{"formula": "Ga₂Al₂GeO₈", "sg": "C2/m", "xc": "PET-OMAD-S (machine-learned potential)", "V/N [Å³ per atom]": 10}
{"formula": "Ba₂HfTiO₆ (barium hafnium titanium oxide)", "sg": "Pmm2", "xc": "HSE06", "calculated band gap [eV]": 3.9, "measured": "BaHf0.5Ti0.5O3 (alloy, amorphous): optical gap 4.6 eV (film, direct allowed transition fit, spectroscopic ellipsometry)"}
{"formula": "CrNbO4", "sg": "Cmmm", "xc": "PBEsol", "D_calc [g/cm³]": 5.437, "average nearest-neighbour interatomic distance [Å]": 1.967, "lattice parameter a [Å]": 6.449, "b lattice parameter [Å]": 6.547, "length of lattice vector c [Å]": 3.022, "mean Cr-site bond distance (CN = 6) [Å]": 1.965}
{"formula": "Ti₃NbB₄ (titanium niobium boride)", "sg": "Pm", "case": "-1.2% (010) biaxial strain", "xc": "PBE", "V/N [Å³ per atom]": 11}